Task: estimate the PET-OMat-S+D3(BJ) (machine-learned potential) result for Sr3AlN3 (P63/m).
Answer: formation energy -0.96 eV atom⁻¹

Q: What does DFT (PBE) give for the (110) surface of TiTaRu2 (P4/mmm) (6.6 Å film)?
A: The calculated energy gap is 0.00 eV.

Q: What does SevenNet-l3i5 (machine-learned potential) give for the neutral O self-interstitial in cubic SrTiO3 (Pm-3m) (40-atom supercell, referenced to the pure elements)?
A: The E_form is 3.91 eV.

Task: estimate the DFT (PBEsol) result for a two-dimensional (2D) nanosheet of Bi2Se3.
Answer: CBM depth below vacuum 5.12 eV

Task: estimate the DFT (PBEsol) result for AlCu (P63/mmc).
Answer: unit-cell parameter a 2.750 Å and lattice constant c 8.089 Å

Q: What does DFT (PBE) give for a (100)-oriented Si2CGe surface (Pmn21) (5.2 Å thick film)?
A: The mean nearest-neighbour (NN) spacing is 2.011 Å, the height difference between the highest and lowest nuclei in the film is 4.743 Å and the minimum distance between any two atoms is 1.828 Å.

Q: What does PET-OMat-S (machine-learned potential) give for CoNiGeSi (P21/m)?
A: The incompressibility is 161 GPa.

Q: What does SCC-DFTB (tight binding) give for the (111) surface of Ag (Fm-3m) (7.2 Å film)?
A: The surface energy is 1.11 J/m2.
Experimentally, Ag (Fm-3m) has a mean surface energy of 1.1 J/m².